At the WC level, WZnAl<sub>2</sub> (I4/mmm) shows a density of states N(E) averaged over approximately E<sub>F</sub> ± 0.2 eV of 0.084 states/eV per atom. According to DFT-HSE06, ZnAl<sub>2</sub>SnP<sub>4</sub> (I-42m) has a lowest optical phonon frequency at Γ (imaginary shown as negative) of 106.5 cm-1. At the DFT-PBEsol level, AgTaSe<sub>3</sub> (Cmcm) (lattice fixed to that of AgTaS<sub>3</sub>) shows a computed VBM–CBM gap of 0.0 eV. According to DFT (LDA), HfRuCoSi (F-43m) has an atomic volume of 13 Å^3/atom. According to SevenNet-0 (machine-learned potential), Ti<sub>5</sub>VCN<sub>5</sub> (P3m1) has a compression modulus of 262 GPa. According to DFT-HSE06, Cs<sub>2</sub>PdO<sub>2</sub> (Cmc2<sub>1</sub>) has a computed VBM–CBM gap of 2.4 eV. According to DFT-HSE06, CoSnO<sub>2</sub> (P6<sub>3</sub>/mmc) (lattice fixed to that of CrSnO<sub>2</sub>) has a density of states N(E) averaged over approximately E<sub>F</sub> ± 0.2 eV of 0.090 states/eV per atom. According to DFT-r2SCAN, In<sub>2</sub>AlAsSb<sub>2</sub> (P3m1) (remark: without LO-TO splitting) has a highest phonon wavenumber at q = 0 (without LO–TO splitting) of 346 cm-1. At the rVV10 level, HfZr3Cl8 (R3m) shows an elastic stiffness coefficient c<sub>33</sub> of 43.90 GPa, an elastic stiffness coefficient c<sub>44</sub> of 8.63 GPa, a frequency of the highest optical mode at Γ in the computed cell of 323.5 cm-1, an energy of mixing ΔE<sub>mix</sub> (reference states: ZrCl<sub>2</sub> and HfCl<sub>2</sub>, both in space group R3m) of -0.089 meV per atom and a ν<sub>H</sub> of 0.256. According to DFT-HSE06, ordered MgS<sub>0.5</sub>Te<sub>0.5</sub> (R3m) ([1-100]–[0001] shear strain: +3%) has a computed direct band gap of 2.317 eV. According to PBEsol on HSE06 bands + spin-orbit coupling, Sc3GaN4 (I4/mmm) has a directionally averaged electron mobility at 300 K of 241.4 cm²/(V s), a μ<sub>e</sub> in the basal plane at 300 K of 320.1 cm²/(V s), a mobility of electrons parallel to the c axis at T = 300 K of 84.03 cm²/(V s), an isotropically averaged hole mobility (T = 300 K) of 130.0 cm²/(V s), a μ<sub>h</sub> in the basal plane at 300 K of 141.8 cm²/(V s) and a mobility of holes in the c direction at 300 K of 106.3 cm²/(V s). At the DFT-r2SCAN level, Cs2CoCl5F (I4mm) shows an E<sub>form</sub> of -1.6 eV atom⁻¹. At the DFT-PBEsol level, MoSi2-type Au2Al (I4/mmm) shows a lowest optical phonon frequency at Γ (imaginary shown as negative) of 91.96 cm-1. At the DFT-r2SCAN level, MoCuZn (P4mm) shows a density of states N(E) averaged over approximately E<sub>F</sub> ± 0.2 eV of 0.496 states/eV per atom, an intraband plasma frequency ω<sub>p</sub> (isotropic average) of 6.080 eV, an in-plane Drude plasma frequency of 6.756 eV, a Drude plasma energy ħω_p along the c axis of 4.427 eV, a product of resistivity and electron mean free path, averaged over directions of 9.328 10⁻¹⁶ Ω m² and a (ρλ)_ab of 7.848 10⁻¹⁶ Ω m². At the HISS level, TaOsRh<sub>2</sub> (P4/mmm) shows a density of states N(E) averaged over approximately E<sub>F</sub> ± 0.2 eV of 0.428 states/eV per atom and a Fermi-surface average of v<sub>F</sub> of 6.763 10⁵ m/s. At the optB88-vdW level, MnZnSi (P4/nmm) (remark: not the ground state) shows a density of states N(E) averaged over approximately E<sub>F</sub> ± 0.2 eV of 0.510 states/eV per atom, a spin polarization near the Fermi level of -3.60 % and a largest atomic spin magnetic moment of 1.804 Bohr magnetons. According to DFT-PBEsol, CuInTe2 (I-42d) (+1.8% shear strain between [110] and [001]) has a lowest optical phonon frequency at Γ (imaginary shown as negative) of 48.07 cm-1. At the SevenNet-0+D3(BJ) (machine-learned potential) level, CdZn<sub>3</sub>GeO<sub>6</sub> (R3m) (lattice fixed to that of CdZn<sub>3</sub>SnO<sub>6</sub>) shows a lowest optical phonon frequency at Γ (imaginary shown as negative) of 43.22 cm-1. At the DFT-HSE06 level, NbSbP2O10 (P4mm) (remark: doubtful: it includes the strain energy of another functional's geometry) shows an energy of mixing ΔE<sub>mix</sub> (reference states: NbPO<sub>5</sub> and SbPO<sub>5</sub>, both in space group P4/nmm) of 6.874 meV per atom. At the vdW-DF level, Ca<sub>4</sub>AsBiO (I4mm) shows an atomic volume of 26 Å^3/atom. According to DFT-HSE06, LiVPd<sub>2</sub> (P4/mmm) (remark: without LO-TO splitting) has a highest phonon wavenumber at q = 0 (without LO–TO splitting) of 403 cm-1. At the DFT-PBEsol level, ScTaO<sub>4</sub> (C2/c) (-1.2% (001) biaxial strain) shows an E<sub>strained</sub> − E<sub>unstrained</sub> of 2.511 meV per atom and an average in-plane stress (tensile positive) of -3.141 GPa. At the DFT-PBEsol level, Ti<sub>4</sub>VIr<sub>3</sub> (I4/mmm) shows a ρ(300 K) of 33 μΩ-cm. According to DFT (LDA), SrMgO<sub>2</sub> (P4/nmm) has an orientationally averaged effective hole mass (harmonic average) of 1.377 m₀. At the HSE12 level, ordered LiIn<sub>0.5</sub>Al<sub>0.5</sub>Te<sub>2</sub> (I-4) shows a compression modulus of 29 GPa. According to DFT-PBEsol, ordered Ca<sub>2</sub>SiSe<sub>3.5</sub>S<sub>0.5</sub> (Pm) has a static dielectric constant κ of 13. According to DFT-r2SCAN, Cu3TaS2Te2 (Cmm2) (remark: without LO-TO splitting) has a highest phonon wavenumber at q = 0 (without LO–TO splitting) of 409 cm-1. According to MEAM (force field), V3Ni2 (I4/mmm) (+1% uniaxial strain along [001]) (remark: without LO-TO splitting) has a highest phonon wavenumber at q = 0 (without LO–TO splitting) of 381 cm-1. According to PET-MAD-S 1.6 (machine-learned potential), K<sub>2</sub>NaIrH<sub>6</sub> (Fm-3m) has an aggregate compressional wave velocity V<sub>P</sub> of 3.904 km s⁻¹, a polycrystalline shear wave velocity of 2.268 km s⁻¹ and a θ<sub>D</sub> from the mean sound velocity of 318.3 K. According to DFT-PBEsol, In<sub>2</sub>GaNSb<sub>2</sub> (P-4m2) has an E<sub>form</sub> of 0.2 eV atom⁻¹. According to DFT-PBEsol, Mg<sub>3</sub>RhGa<sub>2</sub> (Immm) has a compression modulus of 71 GPa. At the MACE-MPA-0 (machine-learned potential) level, CoGa<sub>2</sub>S<sub>4</sub> (I-4) shows a lowest optical phonon frequency at Γ (imaginary shown as negative) of 113.0 cm-1.